DFT results

Calculations on In_Ga in tetragonal NiGa4Al in No. 140 (1 in every 16 substituted) with r2SCAN yield a lattice parameter a of 6.265 Å, a cell length c of 9.704 Å, a mean distance between the dopant and its 9 nearest neighbours of 2.801 Å and a volume change per atom of 2.044 %. Calculations on orthorhombic MgTiAu4 in No. 65 with r2SCAN yield a lattice parameter a of 4.839 Å, a b lattice parameter of 8.682 Å, a cell length c of 4.862 Å, a density ρ of 13.98 g/cm^3, a mean nearest-neighbour distance of 2.789 Å and a minimum atomic pair distance r_min of 2.771 Å. Calculations on Bi_S in rhombohedral V2CS2 in No. 166 (1 in every 14 substituted) with r2SCAN+D3(BJ) yield a lattice parameter a of 3.051 Å, a cell length c of 25.87 Å, a mean distance between the dopant and its 3 nearest neighbours of 2.923 Å and a volume change per atom of 3.158 %. Calculations on rhombohedral LaRh2CoGa4 in No. 166 with r2SCAN yield a lattice parameter a of 4.175 Å and a cell length c of 26.73 Å. With rVV10, we obtain for monoclinic CuMnBr6 in No. 12 a lattice parameter a of 6.342 Å, a b lattice parameter of 10.97 Å and a cell length c of 6.165 Å. Calculations on Au substituting for Ni in La3NiAlS7 in P63 (1 in 4) with r2SCAN (remark: not the ground state) yield a lattice parameter a of 10.12 Å, a cell length c of 6.182 Å, a mean distance between the dopant and its 6 nearest neighbours of 2.656 Å and a volume change per atom of 0.377 %. Calculations on tetragonal YZr2Ni9 in No. 123 with r2SCAN yield a lattice parameter a of 3.748 Å and a cell length c of 11.25 Å. With r2SCAN, we obtain for tetragonal TiIrNi2Ge2 in No. 99 a lattice parameter a of 3.636 Å, a cell length c of 6.136 Å, a density ρ of 10.29 g/cm^3, a mean nearest-neighbour distance of 2.405 Å and an average distance from Ti to its 9 nearest neighbors of 2.681 Å.